BaMgO2 in #62; HSE06; theoretical band gap: 4.78 eV
Co3NiSi8 in Pm-3m, +4.5% biaxial strain in the (110) plane; HSE06; theoretical band gap: 0.00 eV
Ga3AsN2 in Cmc21; HSE06; theoretical band gap: 2.32 eV
AgAl4 in C2/m, on the lattice of AgZn4; PBEsol; theoretical band gap: 0.00 eV